DFT results

NH2 adsorbed on Ru(0001) precovered with 6.9 Cl per nm², 1.02 nm² cell
functional: rev-vdW-DF2
remark: this method missed its lab check on clean surfaces
ΔE$_{form}$ (ref. NH$_{3}$(g) and H$_{2}$(g)): -0.14 eV
E$_{ads}$ − E$_{ads}$(clean surface), positive if weaker: 0.60 eV